Calculated properties

HSE06 gives tetragonal ErOF [#129] a largest local spin magnetic moment μ_spin of 2.971 μ_B.

HSE06 predicts that orthorhombic calcium zinc silicide (CaZnSi) [#63] has a V/N of 21 Å^3/atom.